DFT results

U₂Co₃Be(112̄1) surface (P6₃/mmc, No. 194), NM calculation by PBEsol → surface energy 2.68 J/m²
Ac₂GaAlO₆(210) surface (P4/mmm, No. 123) by r2SCAN → surface energy 1.61 J/m²
Ta₃₅WN₁₈(310) surface (Cm, No. 8) by r2SCAN → surface energy 3.03 J/m²
Sr₃Sc₄O₉(011̄2) surface (R3, No. 146) by r2SCAN → surface energy 1.04 J/m²